Computed values

AsCd2Cl [P3m1] | DFT-PBE (remark: doubtful) | G_Hill 5.47 GPa | VRH Young's modulus 15.25 GPa | elastic tensor component C11 48.58 GPa | elastic tensor component C12 41.11 GPa | elastic tensor component C13 11.54 GPa | elastic tensor component C33 23.73 GPa
(10-10) hcp Tc surface [P63/mmc], 11.8 Å film | DFT-PBE (remark: doubtful: it includes the strain energy of another functional's geometry) | surface energy σ 2.50 J m⁻²